{"formula": "Na4H4TeSSe2", "sg": "Cm", "xc": "HSE12s", "electron effective mass m* [m0]": 0.31}